First-principles data

AgPAsI (space group Pmm2)
functional: PBEsol+SOC
remark: doubtful: it includes the strain energy of another functional's geometry
E_f: 0.2 eV per atom